Calculated properties

Calculations on an O atom (bonded to 2 Ga and 1 Zn; 3.59 Å from the defect) at interstitial H (charge -1; as H on metal; nearest metals Zn at 1.7 Å, Ga at 1.7 Å, Zn at 2.8 Å, Ga at 3.1 Å and Ga at 3.1 Å) in amorphous Ga-Zn-O with Ga:Zn = 5:1 with DFT-r2SCAN (remark: such values missed their lab check; a learned potential made the glass; usually not the lowest form at this charge) yield a quadrupole coupling C_Q of ¹⁷O of 5.29 MHz and a field-gradient asymmetry η of 0.62.

Calculations on the reactant complex of the gas-phase protolysis Ta(CH3O)2(CH3)Cl2 + CH3OH → Ta(CH3O)3Cl2 + CH4 (singlet) with ωB97M-V//ωB97X-D3(BJ) (remark: not checked against measurements) yield an enthalpy at 298 K relative to the separated reactants of -59.4 kJ/mol.

With HSE06//r²SCAN+rVV10, we obtain for the removal of one surface atom as SiCl(g) on OH-terminated Si(111) (one OH per top Si) with 0.9 OH per nm² replaced by Cl (1.15 nm^2 surface supercell) (remark: not checked against measurements; an upper bound) a removal energy (at the easiest site found, with any ligands taken from the surface) of 6.15 eV.

With ωB97M-V//r²SCAN+rVV10, we obtain for Si₂Cl₆ on non-crystalline HfO₂ with 6.7 F per nm² (molecular adsorption, coverage 0.84 nm⁻²) (remark: not checked against measurements; one small patch, and a learned potential made the glass; the surface is metastable, as it has a lower form; at best metastable, as a reacted form is lower in r2SCAN+rVV10) an adsorption energy (negative if bound) of -1.15 eV.

With optB86b-vdW on r²SCAN geometries, we obtain for vacancy-assisted Rh migration in iridium monosilicide (IrSi) [Pnma, orthorhombic] (substitutional on the Ir site, paired with an Ir vacancy, b < a < c setting) (remark: not checked against measurements; an upper bound; activation energies built on it missed their lab check) a migration barrier (along [010]) of 2.65 eV, a upper bound on the migration barrier (in all three dimensions) of 2.75 eV and a top of the highest hop in which the guest moves (above the lowest guest-vacancy pair) of 2.37 eV.

With PBEsol on HSE06 geometries, we obtain for an O vacancy (charge 0; 3.0 Å into the amorphous SiO2 from the interface; nearest its centre are Si at 1.3 Å, Si at 1.4 Å and O at 2.4 Å) in a stack of SiO₂ on strained Si₀.₅Ge₀.₅(001) lattice-matched in plane to Si (remark: atoms' shifts narrowly missed their lab check; one small model of the interface; the alloy is an ordered stand-in) an initial-state Si 2p binding-energy shift caused by the defect (one atom 1.3 Å from the defect's centre) of -0.02 eV, an initial-state Si 2p binding-energy shift caused by the defect (one atom 1.4 Å from the defect's centre) of 0.00 eV, an initial-state O 1s binding-energy shift caused by the defect (mean over 4 atoms 2.4 Å from the defect's centre) of 0.05 eV, an initial-state O 1s binding-energy shift caused by the defect (mean over 2 atoms 2.6 Å from the defect's centre) of -0.04 eV, an initial-state O 1s binding-energy shift caused by the defect (one atom 3.2 Å from the defect's centre) of 0.04 eV and an initial-state Si 2p binding-energy shift caused by the defect (one atom 3.3 Å from the defect's centre) of -0.02 eV.

With ωB97M-V/SMD//B3LYP-D4, we obtain for the cleavage of the Si–N bond in the silicon nitride model cluster SiH(OH)₂-NHSiH₃ by aqueous HF₂⁻ in the presence of NH₄⁺ (associative route in 1 M pre-associated etchant with 3 extra explicit solvent waters) (remark: this method missed its lab check; ωB97M-V's Si-N barriers are far below those from measured etch rates) a gas-phase electronic part of the Gibbs energy barrier at 25 °C of -21.6 kJ/mol, a continuum solvation part of the Gibbs energy barrier at 25 °C of -2.0 kJ/mol, a zero-point part of the Gibbs energy barrier at 25 °C of 12.2 kJ/mol, a thermal enthalpy part of the Gibbs energy barrier at 25 °C of -5.9 kJ/mol and an entropic (-TΔS) part of the Gibbs energy barrier at 25 °C of 65.8 kJ/mol.

With RPBE//rev-vdW-DF2, we obtain for the Langmuir–Hinshelwood step Al(CH₃)₃* + PtF₆* → Al(CH₃)₃F* + PtF₅* on Pt(111) (remark: a bond is so stretched that an adsorbate may be little more than its pieces; only an estimate, as no saddle converged; the top lies below the separated reactants or products) an activation barrier from the separately adsorbed reactants of -0.03 eV.

With r²SCAN+rVV10, we obtain for a free-standing (010) film of 6 cation layers cut from non-polar orthorhombic (Pbcn) ZrO2 (indexed on a 5.0 × 5.6 × 5.2 Å cell, with 2 H2O taken up on each face per 26 Å² cell) (remark: not checked against measurements; the Pbcn crystal isn't quite a minimum; it may have no barrier to the lower form; only metastable) a surface stress along the cell's 5.03 Å edge (positive if tensile) of 1.88 N/m, a surface stress perpendicular to the cell's 5.03 Å edge (positive if tensile) of -1.29 N/m and a magnitude of the shear surface stress along the cell's 5.03 Å edge of 0.10 N/m.

With RPBE//rev-vdW-DF2, we obtain for the reaction Rh(EtCp)(chd)* → Rh(cyclo[C(CHCH3)CHCHCHCH])(chd)* + H* on Rh(211) precovered with 11.2 H per nm² (1.78 nm² cell, chd: 1,3-cyclohexadiene) an energy of the transition state relative to the gas-phase reactant of 1.10 eV.

Calculations on the Mg-Ga pair (Mg_Ga–Ga_As) in gallium monoarsenide (GaAs) (charge-state-specific ground-state geometry) with DFT-HSE06 (remark: a charge isn't stable at this strain) yield a change in formation energy at -2% biaxial strain in the (001) plane in the most favourable orientation (charge +3, Fermi level at the valence band top) of 454 meV, a change in formation energy at +2% biaxial strain in the (001) plane in the most favourable orientation (charge +3, Fermi level at the valence band top) of 145 meV, a change in formation energy at -1% strain under uniaxial stress along [110] in the most favourable orientation (charge +3, Fermi level at the valence band top) of 232 meV and a change in formation energy at +1% strain under uniaxial stress along [110] in the most favourable orientation (charge +3, Fermi level at the valence band top) of 37 meV.

Calculations on the band of the symmetric Pt-C stretch of CH3 bonded to Pt (one mode per cell) at the reacting site after the step Pt(MeCp)Me3 → C9H15Pt* + H* (Pt(MeCp)Me3 dissociates at a C-H bond of the ring's methyl) on Ru(0001), with a quarter layer of O in hcp hollows (2×2) (1.0 nm² cell) with DFT-PBEsol (remark: such values missed their lab check in r2SCAN+rVV10; the product may have lower forms) yield a harmonic wavenumber of 561 cm-1.

With rev-vdW-DF2//r²SCAN+rVV10, we obtain for the reaction Ba* + 2 F* + 2 HI(g) → Ba vacancy + BaI2(g) + 2 HF(g) at a top Ba atom (originally bonded to 7 F) on BaF₂ (111) surface (1.48 nm^2 surface supercell) (remark: r2SCAN+rVV10 missed its lab check on which materials etch) an overall reaction energy per atom removed of 5.08 eV.

Calculations on the Be-B pair (Beᵢ–B_Ga) in gallium mononitride (GaN) (charge +2, Cs symmetry, local vibrational mode: the 4th highest of 13, shared by the defect's Be and B) with DFT-r2SCAN yield a harmonic wavenumber of 816 cm-1, a harmonic wavenumber (¹⁰B in place of ¹¹B at the defect's B) of 825 cm-1 and a harmonic wavenumber (¹⁵N in place of ¹⁴N at an N 1.46 Å from the defect's B) of 808 cm-1.

With r²SCAN on HSE06 geometries, we obtain for Mg on B's site next to a vacancy of N in h-BN [P63/mmc] (at the measured lattice, charge -1, spin 1/2, about Cs symmetry, nucleus: N with 3 B at 1.46 to 1.55 Å, 1.55 Å from the atom with the most spin, mean of 2 alike) a quadrupole coupling eQVzz/h of ¹⁴N of 1.14 MHz and a net spin on the atom (in its Voronoi cell) of 0.017 electrons.

With r²SCAN on HSE06 geometries, we obtain for the Mg-Ga pair (Mg_Al–Ga_Al) in α-aluminum(III) oxide (charge 0, spin 1/2, about C1 symmetry, nucleus: Al with 6 O at 1.83 to 2.01 Å, 1.84 Å from the atom with the most spin) (remark: the isotropic part lacks core polarization) an isotropic ²⁷Al hyperfine coupling a of -21.7 MHz and an axial ²⁷Al hyperfine coupling b (A∥ = a + 2b) of 0.71 MHz.

With optB86b-vdW on r²SCAN geometries, we obtain for solute Ni atoms in titanium disilicide (TiSi₂) [Cmcm, orthorhombic] (chemical potentials bounded by the elemental phases or spontaneous vacancy formation, competing compounds not considered) (remark: not checked against measurements) an equilibrium activation energy of diffusion as an interstitial, from its most stable site (Ti-rich) of 4.60 eV and an equilibrium activation energy of diffusion as an interstitial, from its most stable site (Si-rich) of 3.75 eV.

With r²SCAN on HSE06 geometries, we obtain for the O-Zr pair (Oᵢ–Zr_Si) in α-quartz silicon(IV) oxide (charge -1, spin 1/2, about C1 symmetry, nucleus: Si with 4 O at 1.59 to 1.63 Å, 2.92 Å from the atom with the most spin) (remark: the isotropic part lacks core polarization) an isotropic ²⁹Si hyperfine coupling a of 1.33 MHz and an axial ²⁹Si hyperfine coupling b (A∥ = a + 2b) of -0.44 MHz.

With rev-vdW-DF2, we obtain for the dissociation of adsorbed Al(CH₃CH(CH₂)CH₃)2F into adsorbed Al(CH₃CH(CH₂)CH₃)2 and adsorbed F on Al-terminated D0₂₃-ZrAl₃(110) a Al-F distance in the transition state (breaking bond) of 3.31 Å, a magnitude of the transition state's imaginary frequency (rigid slab) of 72 cm-1, a net Bader charge on the adsorbate in the transition state of -1.44 e and a zero-point correction to the forward barrier of -0.03 eV.

With DFT-HSE06, we obtain for defect complex of an oxygen vacancy and an added hydrogen atom near the a-HfO₂/a-SiO₂ heterointerface (depth in a-SiO₂ = 5.5 Å, relative to interface 1) (remark: one site in one model; a metastable level; the passivant doesn't stay bonded at the defect; this method missed its lab check) a transition level above valence band of amorphous HfO2 (+3/+2) of 2.29 eV.

With transition-state theory on HSE06-D3(BJ)//r²SCAN+rVV10, we obtain for the ligand transfer F* + NbCl5 → Cl* + NbFCl4, which hands Cl to a top Al atom (originally bonded to 6 F) on α-AlF3(01-12) at its sixfold site (1.92 nm² cell) (remark: r2SCAN+rVV10 missed its lab check on barriers; a higher saddle may lie on the way; a lower path may exist; the products lie above the transition state) a log10 of the rate of crossing the barrier in s⁻¹ (from the gas at 1 Torr, per free site, 350 °C) of 2.8, a log10 of the rate constant of crossing the barrier in s⁻¹ (from the adsorbed state, 150 °C) of -2.0, a log10 of the rate constant of crossing the barrier in s⁻¹ (from the adsorbed state, 250 °C) of 0.8 and a log10 of the rate constant of crossing the barrier in s⁻¹ (from the adsorbed state, 350 °C) of 2.8.

Calculations on Br loss from MoBr₄* to form MoBr₃* and Br* on the Si-terminated (112) facet of tetragonal-phase MoSi₂ already carrying 16.9 Si adatoms per nm² (cell cross-section 1.24 nm^2) with RPBE//rev-vdW-DF2 (remark: the surface itself rearranges; the layer rearranges into a lower form than its reference; an adsorbed state may be short-lived; the layer has a lower arrangement that the search missed; the saddle has no imaginary mode on a rigid slab; counts from the reactant's rearranged layer) yield an activation barrier from the adsorbed reactant of 0.03 eV.

With RPBE on r²SCAN+rVV10 geometries, we obtain for the short-circuited Ru(0001)/Pca2_1-Hf₀.₅Zr₀.₅O₂(111)/Ru(0001) heterostructure (6 cation planes thick, ordered alloy, hcp Ru strained to fit the film, abrupt single-domain model, polarization counted from cubic fluorite, with Ge in place of all the outermost cations at its top interface, polarized away from the top interface) (remark: not checked against measurements) an out-of-plane electric field in the film (negative if it opposes the polarization) of -2.7 MV/cm.

With DFT-r2SCAN, we obtain for a Zn atom (bonded to 4 O; 2.54 Å from the defect) at interstitial H (charge -1; as a hydroxyl; nearest metals Zn at 2.5 Å, Zn at 2.5 Å, Zn at 3.3 Å, Zn at 3.4 Å and Zn at 3.6 Å) in amorphous Ga-Zn-O with Ga:Zn = 1:5 (remark: such values missed their lab check; a learned potential made the glass; it may ionize in a larger cell; metals trap two of the electrons, and in HSE06 such forms are almost never as stable as charge +1) a quadrupole coupling C_Q of ⁶⁷Zn of 12.7 MHz and a field-gradient asymmetry η of 0.53.

Calculations on subsurface interstitial S under the Mo(111) surface (1.9 S atoms/nm², most stable site 2.15 to 4.3 Å deep) with r²SCAN+rVV10 on rescaled rev-vdW-DF2 geometries (remark: the same calculation in rev-vdW-DF2 missed its lab check on pure metals; metastable, as a structure with a displaced host atom lies over 1 eV lower) yield an absorption energy (S taken from gaseous H2S minus H2, negative if exothermic) of 3.43 eV and an energy relative to S on the surface of 6.30 eV.

Calculations on the reactant complex of the gas-phase ligand exchange Cu(dmap)2 + SiH2Cl2 → CuH(dmap) + SiHCl2OCH(CH2N(CH3)2)(CH3) (doublet; dmap: 1-dimethylamino-2-propoxide) with ωB97X-D3(BJ) yield a Cu-O distance (bond that the reaction breaks) of 2.01 Å, a Cu-O Mayer bond order (bond that the reaction breaks) of 0.80, a Si-H distance (bond that the reaction breaks) of 1.47 Å, a Si-H Mayer bond order (bond that the reaction breaks) of 0.92, a Cu-H distance (bond that the reaction forms) of 3.44 Å and a Cu-H Mayer bond order (bond that the reaction forms) of 0.00.

Calculations on wurtzite GaN containing 8.33 at.% chromium relative to total cations (zero stress, single Ga₄₄Cr₄N₄₈ SQS, homogeneous polarization switching via the nonpolar h-BN-like phase) with r²SCAN+rVV10 yield a volume per cation site (at the transition state) of 22.10 Å³, a c/a ratio (at the transition state) of 1.390 and a calculated band gap (at the transition state) of 1.01 eV.

Calculations on RP Ba₄Ti₃O₁₀ ((001) film, +2% biaxial strain, Fmm2) with HSE06 on r²SCAN+rVV10 geometries (remark: not checked against measurements) yield a calculated band gap of 4.02 eV.

With DD-RSH-CAM, we obtain for substitutional B on the Te site in CdMg₃Te₄ [P4̄3m, cubic] (ordered phase of the alloy) a zero phonon line (hole capture at charge -1) of 1.74 eV, a relaxation energy (hole capture at charge -1) of 0.50 eV, a mean phonon energy (hole capture at charge -1) of 27 meV, a lower bound on the Huang Rhys factor (hole capture at charge -1) of 18.2, a classical barrier to nonradiative capture (hole capture at charge -1) of 0.77 eV and an emission peak if radiative (hole capture at charge -1) of 1.24 eV.

With DFT-r2SCAN, we obtain for an O atom (bonded to 3 In; to 3 In and 1 Zn without the defect; 2.94 Å from the defect) at an O vacancy with one H 2.7 Å away (charge -1; as H on metal; the missing O was bonded to 1 In and 2 Zn; the metals nearest to the vacant site are Zn at 1.2 Å, Zn at 1.8 Å, In at 2.3 Å, Ga at 2.9 Å and Ga at 2.9 Å) in amorphous InGaZnO4 (remark: such values missed their lab check; a learned potential made the glass; metals trap two of the electrons, and in HSE06 such forms are almost never as stable as charge +1) a quadrupole coupling C_Q of ¹⁷O of 5.05 MHz and a field-gradient asymmetry η of 0.69.

With DFT-r2SCAN, we obtain for N on C's site next to O on C's site in 4H-SiC [P63mc] (on the hexagonal site of C and the quasi-cubic site of C, net spin 1 μB at charge 0 and 0 μB at charge -1, in a metastable form at charge 0) (remark: one charge is never the lowest (negative U); it has rearranged away from the named sites; one vibration describes it poorly; from an extrapolated curve; such values missed their lab check) a Huang Rhys factor (charge -1, from the geometry of charge 0) of 28.

Calculations on a bilayer of GaSe-type GaInS2 (S-In-Ga-S from the bottom) on SnS2 in AbC AccA stacking (sites lettered from the bottom, anions in capitals, strained to a common lattice) with rev-vdW-DF2 (remark: not checked against measurements) yield a valence band maximum relative to the vacuum above of -6.254 eV and a conduction band minimum relative to the vacuum above of -5.091 eV.